hybrid DFT (HSE06) run on AgTa₃ (Cmmm), at a pressure of 8 GPa finished: density of states within about 0.2 eV of the Fermi level = 0.605 states/eV per atom, mean Fermi velocity = 4.943 10⁵ m/s, shear modulus (Hill average) = 61.42 GPa, Young's modulus (Hill average) = 167.5 GPa, Poisson's ratio (Hill average) = 0.363, longitudinal speed of sound in a polycrystal = 4.258 km/s
mTASK run on Cs2SnCl2At2 (I4/mmm) finished: electron effective mass = 0.34 electron masses
DFT-PBEsol run on cubic double perovskite TaAlSr₂O₆, +1% isotropic strain within the (110) plane (remark: doubtful) finished: hole mass (harmonic mean over directions) = 1.122 m_e
vdW-DF run on C6H6N2OS2 (P21) finished: calculated band gap = 1.60 eV
DFT (r2SCAN) run on Mo2As3 (C2/m), -0.8% biaxial strain in the (001) plane finished: longest distance from Mo to its first shell of neighbours = 3.270 Å, strain normal to the (001) plane = 0.424 %
DFT-PBEsol run on Nb₂Ta₃C₅ (Immm), +2.25% isotropic strain within the (010) plane finished: volume = 11.4 Å³ per atom
DFT-PBEsol run on GaB3N2P2, sheet finished: electron affinity = 3.67 eV
DFT (r2SCAN) run on cubic CaSiO₃ perovskite finished: electron effective mass = 0.38 electron masses